DFT results

hexagonal perovskite Ba3MgRu2O9 was studied in r²SCAN, where its mean on site force constant (Ba) equals 93 N/m, its mean on site force constant (Mg) equals 142 N/m, its mean on site force constant (Ru) equals 579 N/m and its mean on site force constant (O) equals 180 N/m.